Computed values

| Crystal | System | Method | Remark | Result |
|---|---|---|---|---|
| a-Si2N2O with surface densities of 1.7 NH2, 3.4 OH and 3.4 NH per nm² | recoil ejection of O from the surface, 17.06 eV primary knock-on atom O, 2.79 Å deeper than the outermost atom, 2 O–Si bonds to the slab, directed along the normal toward vacuum, 1.18 nm² cell, 0 K, one simulation | r²SCAN molecular dynamics | a learned potential made the glass | normal kinetic energy of the O atom at 3.79 fs 16.02 eV; normal kinetic energy of the O atom at 7.83 fs 12.73 eV; normal kinetic energy of the O atom at 11.72 fs 8.38 eV; normal kinetic energy of the O atom at 17.81 fs 4.30 eV; normal kinetic energy of the O atom at 25.45 fs 3.34 eV; normal kinetic energy of the O atom at 33.88 fs 2.73 eV |
| initially bare TiN(100), then modified (added O: 11.2 per nm²) | recoil ejection of O from the surface, kick along the outward normal to the O atom, which has 2 O-Ti bonds to the surface and is outermost, 0.71 nm² cell at 0 K, one trajectory after a recoil of 10.04 eV | r²SCAN molecular dynamics | - | normal kinetic energy of the O atom at 5.01 fs 8.62 eV; normal kinetic energy of the O atom at 10.73 fs 5.71 eV; normal kinetic energy of the O atom at 16.65 fs 3.65 eV; normal kinetic energy of the O atom at 25.47 fs 2.26 eV; normal kinetic energy of the O atom at 36.48 fs 1.35 eV; normal kinetic energy of the O atom at 49.93 fs 0.88 eV |
| bare α-MoO3(010) | recoil ejection of O from the surface, kick along the outward normal to the O atom, which has 2 O-Mo bonds to the surface and lies 1.95 Å below the highest atom, 1.29 nm² cell at 0 K, one trajectory after a recoil of 10.34 eV | r²SCAN molecular dynamics | - | normal kinetic energy of the O atom at 4.88 fs 9.60 eV; normal kinetic energy of the O atom at 10.13 fs 7.41 eV; normal kinetic energy of the O atom at 15.29 fs 4.79 eV; normal kinetic energy of the O atom at 22.89 fs 3.30 eV; normal kinetic energy of the O atom at 32.34 fs 1.93 eV; normal kinetic energy of the O atom at 44.76 fs 1.00 eV |